Calculated properties

trigonal CuNiRh (P3m1) / GGA-PBEsol / density of states within about 0.4 eV of the Fermi level 1.206 states/eV per atom / spin polarisation near the Fermi level -27.65 % / largest spin moment on one atom 0.621 μB
monoclinic PdPtSi2 (P2_1/m) / LDA (VWN) / density of states within about 0.4 eV of the Fermi level 0.262 states/eV per atom